Simulation summary

Task: estimate the r²SCAN on rescaled RPBE geometries result for B_i diffusion in Ni (Fm-3m) (spin-polarized, FM order) (remark: the same calculation in RPBE missed its lab check on diffusivities; this functional tends to overestimate metals' moments).
Answer: migration barrier for 3D diffusion without ZPE correction 1.51 eV and activation energy for three-dimensional migration including RPBE zero-point energy 1.48 eV

Q: What does r2SCAN meta-GGA give for O_i diffusion in TaB2 (P6/mmm) (remark: not checked against measurements; the real crystal is probably full of vacancies, unlike this ideal one; a lower path may have been missed)?
A: The migration barrier for 3D diffusion without ZPE correction is 1.38 eV and the activation barrier for 3D migration including zero-point vibrational energy is 1.33 eV.